The reaction Ru(tmm)(CO)3 → Ru(tmm)(CO)2* + CO (Ru(tmm)(CO)3 = tricarbonyl(trimethylenemethane)ruthenium) on Si(100)-(2×1), with one NH2 and one H on each dimer, and every NH2 on the same side of the row (1.18 nm² cell, gas at 10 Pa) was studied in transition-state theory on optB88-vdW//r²SCAN+rVV10 (remark: not checked against measurements), where its activation energy from the local Arrhenius slope for gaseous product desorption at 250 °C equals 0.15 eV and its log10 of the first-order rate constant for desorption of the gaseous product in s⁻¹ at 250 °C equals 12.4.
The reaction Mo(PhEt)(PhEt·H)* + H2 → MoH(PhEt)(PhEt·H)* + H* (with that H on an atom that held the fragment, and then MoC16H22 leaves to the gas) on Mo(PhEt)2-exposed amorphous SiO2 (4.1 OH·nm⁻²) carrying O-Mo(PhEt)(PhEt·H)* from reaction with O-H* (surface cell area 1.45 nm², p = 10 Pa) was studied in transition-state theory on rev-vdW-DF2//r²SCAN+rVV10 (remark: not checked against measurements; one patch of a glass that a learned potential made; the precursor's own reaction is doubtful; the slab has a lower form), where its activation energy from the local Arrhenius slope for gaseous product desorption at 250 °C equals 1.17 eV and its log10 of the first-order rate constant for desorption of the gaseous product in s⁻¹ at 250 °C equals 8.6.